| compound | symmetry | system | method | result |
|---|---|---|---|---|
| rhombohedral Ca₃BN₂Br₃ | R32 | - | PET-MAD-S 1.6 (machine-learned potential) | bulk modulus 21 GPa |
| In2AlGaAsSb3 | Amm2 | +1.8% shear strain between [001] and [010] | PBEsol | energy relative to the unstrained cell 0.971 meV/atom; shear stress 0.570 GPa |
| CoNiSiS4 | Cm | - | MACE-MPA-0 (machine-learned potential) | bulk modulus 71 GPa |
| hexagonal NbFeTe₂Se₂ | P6̄m2 | - | rVV10 | bulk modulus 39 GPa |
| cubic Hg₂SrNa | Fm3̄m | - | PBEsol | volume 28 Å³ per atom |
| monoclinic Si₂GeO₆ | C2 | +1.2% (001) biaxial strain | PBEsol | energy relative to the unstrained cell 0.626 meV/atom; mean in-plane stress, positive in tension 0.877 GPa |
| monoclinic PtHfSe₄ | P2/m | +0.5% (100) biaxial strain | rVV10 | volume 24 Å³ per atom |
| Sr2NI | R-3m | - | PBE | lowest optical phonon at the zone centre (negative if imaginary) 60.38 cm⁻¹; mean electronic relative permittivity 5.535; long-wavelength refractive index (mean over directions) 2.353 |
| Cd4ZnTe5 | Imm2 | -3% biaxial strain in the (001) plane | Stillinger-Weber (force field) | energy relative to the unstrained cell 12.60 meV/atom; mean in-plane stress, positive in tension -2.099 GPa |
| rutile-type tungsten(IV) oxide | - | - | PW91 | density of states within about 0.2 eV of the Fermi level 0.300 states/eV per atom |
| monoclinic ordered PdGe₀.₅Si₀.₅ | P2₁/m | +2.4% (001) biaxial strain | PBEsol | longest distance from Pd to its first shell of neighbours 3.042 Å; strain normal to the (001) plane -2.450 % |
| trigonal ordered ReSe₀.₅Te₁.₅ | P3m1 | at 6 GPa | PBE+D3(BJ) | lattice constant a 3.279 Å; lattice constant c 13.09 Å; density 11.36 g/cm³; mean distance to the nearest neighbour 2.628 Å; mean distance from the Re site to its 6 nearest neighbours 2.648 Å |